ordered Ba0.125Ca0.875Pb2 (space group Pm)
functional: r²SCAN
density of states within about 0.4 eV of the Fermi level: 0.422 states/eV per atom